Calculated properties

With a dielectric-dependent hybrid+SOC, we obtain for the PbTiO3/KTaxNb1−xO3 (x = 0.75) interface on a (001) PbTiO3 substrate a valence band step from KTa0.75Nb0.25O3 to PbTiO3 of 1.172 eV, a calculated Eg(PbTiO3) of 2.467 eV and a calculated Eg(KTa0.75Nb0.25O3) of 3.524 eV.

With a dielectric-dependent hybrid+SOC, we obtain for the KNbO3/KTaxSb1−xO3 (x = 0.75) interface on a (001) PrScO3 substrate a valence band step from KTa0.75Sb0.25O3 to KNbO3 of 0.351 eV, a calculated Eg(KNbO3) of 2.821 eV and a calculated Eg(KTa0.75Sb0.25O3) of 3.997 eV.

Calculations on the LaScO3/KxNa1−xNbO3 (x = 0.5) interface on a (001) CaZrO3 substrate with a dielectric-dependent hybrid+SOC yield a valence band step from K0.5Na0.5NbO3 to LaScO3 of -0.180 eV, a calculated Eg(LaScO3) of 6.189 eV and a calculated Eg(K0.5Na0.5NbO3) of 2.925 eV.

Calculations on Cd0.5Mg0.5Se/InP on InP(110) with HSE06+SOC yield a valence band step from InP to Cd0.5Mg0.5Se of -0.770 eV, a calculated Eg(Cd0.5Mg0.5Se) of 2.331 eV and a calculated Eg(InP) of 1.384 eV.

With a dielectric-dependent hybrid+SOC, we obtain for the β-(AlxGa1−x)2O3 (x = 0.125)/β-Al0.75In0.5Ga0.75O3 interface on a (010) β-Ga2O3 substrate (remark: this method failed a lab check: barrier for holes) a valence band step from β-Al0.75In0.5Ga0.75O3 to β-Al0.25Ga1.75O3 of -0.016 eV.

Calculations on Cd0.125Zn0.875O/ZnO on GaN(0001) with HSE06+SOC (remark: this method failed a lab check: barrier for holes) yield a valence band step from ZnO to Cd0.125Zn0.875O of 0.050 eV.

Calculations on the SrZrxHf1−xO3 (x = 0.5)/PbHfO3 interface on a (001) SrZr0.5Hf0.5O3 substrate with a dielectric-dependent hybrid+SOC yield a valence band step from PbHfO3 to SrZr0.5Hf0.5O3 of -1.277 eV, a calculated Eg(SrZr0.5Hf0.5O3) of 6.167 eV and a calculated Eg(PbHfO3) of 3.581 eV.

With a dielectric-dependent hybrid+SOC, we obtain for the β-AlGaO3/β-Al1.5In0.25Ga0.25O3 interface on a (001) β-Ga2O3 substrate (remark: this method failed a lab check: barrier for holes) a valence band step from β-Al1.5In0.25Ga0.25O3 to β-AlGaO3 of 0.174 eV.